Computed values

| crystal | symmetry | theory | computed min. direct gap [eV] |
|---|---|---|---|
| Li2Tl2SiS4 | C222, No. 21 | HSE06 hybrid DFT | 2.92 |